Simulation summary

| compound | space group | case | method | remark | result |
|---|---|---|---|---|---|
| Ti2WRh | P4/mmm, no. 123 | - | DFT (PBEsol) | - | electrical resistivity at 300 K 14.4 micro-ohm cm |
| HfZr2TiN4 | Cmmm, no. 65 | - | DFT (PBEsol) | - | elastic-constant Debye temperature T_D 649.4 K |
| CdInPS | R3m, no. 160 | +1.2% [0001] uniaxial strain | PBEsol0 | - | calculated E_gap 2.00 eV |
| Sc2SbSe | R-3m, no. 166 | - | DFT (LDA) | - | ΔH_f -1.42 eV per atom |
| CsSnCO3F | P-6m2, no. 187 | - | hybrid DFT (HSE06) | - | calculated min. direct gap 3.914 eV |
| cubic spinel cadmium indate | - | biaxially strained by +1% in the (110) plane | HSE03 | - | calculated min. direct gap 2.312 eV |
| Hf3TaNb2Au2 | I4mm, no. 107 | - | PET-OMat-S (machine-learned potential) | - | ΔH_f -0.25 eV per atom |
| InGa2BP4 | R3m | - | DFT (PBEsol) | without LO-TO splitting | highest Γ-point phonon frequency 707 1/cm |
| Na2Li4AcScP4 | C2/m, no. 12 | - | vdW-DF-cx | doubtful | CBM effective mass 0.50 mₑ |
| NaInH4 | Cmcm, no. 63 | - | optB88-vdW | - | CBM effective mass 0.62 mₑ |
| Ni2ZnGe | P4/mmm, no. 123 | - | rVV10 | - | near-Fermi-level density of states (DOS, window half-width ≈ 0.2 eV) 0.494 states/eV per atom; average Fermi velocity 5.356 10⁵ m/s |
| half-Heusler NbIrGe | F-43m | - | PET-OMAD-S (machine-learned potential) | - | modulus of rigidity (Hill average) 54.30 GPa; polycrystalline Young's modulus (Hill) 149.6 GPa; elastic tensor component C11 253.8 GPa; elastic tensor component C12 178.3 GPa; elastic tensor component C44 69.26 GPa; ν_VRH 0.378 |
| SnSiGe2 | Pmm2, no. 25 | -2.4% [100] uniaxial strain | DFT (LDA) | - | atomic volume 23.9 Å³ per atom |
| CePdAs | P63/mmc, no. 194 | - | DFT (PBEsol) | - | atomic volume 20.5 Å³ per atom |
| Pb3SnO6 | R-3, no. 148 | - | AM05 | - | ΔH_f -1.09 eV per atom |
| TaNb5As2P4 | Imm2 | -1% biaxial strain in the (001) plane | DFT (r2SCAN) | - | calculated E_gap 0.00 eV |